When Mg30CuBiO32 [P4/mmm, tetragonal] is calculated with r²SCAN, the ⟨V_Bader⟩(Bi) is 15.0 Å^3, the ⟨V_Bader⟩(Cu) is 10.6 Å^3, the ⟨V_Bader⟩(Mg) is 4.5 Å^3 and the ⟨V_Bader⟩(O) is 14.2 Å^3.

We ran r²SCAN on Ga4In2Ag5 [C2/m, monoclinic] and found that its Im ε_inter at ħω = 3 eV is 8.5 and its Im ε_inter at ħω = 5 eV is 3.0.